Compound  Space group  Case  Functional  Remark  Result
monoclinic Hg2S3SeZn2(010)  Cm  10.0 Å film  HSE06  -  theoretical bandgap energy 2.19 eV
rhombohedral Al2As5BIn2(11-20)  R3m  6.0 Å film  HSE06  -  VBM depth below vacuum 5.00 eV
2H-YCuO2  P63/mmc  Er substituting for Y, 1 in 8  HSE06  -  theoretical HOMO-LUMO energy gap ΔE_HL 4.074 eV; net spin magnetic moment per cell 3 μ_B; maximum spin magnetic moment on a single atom 2.952 μ_B
MnV2O4  I41/amd  In substituting for Mn, 1 in 4  WC  not the ground state  density of electronic states g(E) within roughly 0.4 eV on either side of the Fermi level 0.694 states/eV per atom; spin polarisation in the vicinity of the Fermi level 81.05 %; net spin magnetic moment per cell 31.76 μ_B; maximum spin magnetic moment on a single atom 4.462 μ_B